Computed values

Q: What does DFT (PBE) give for Pb2MoWO8 (I-4)?
A: The m$_h$* (harmonic average over directions) is 1.277 m_e.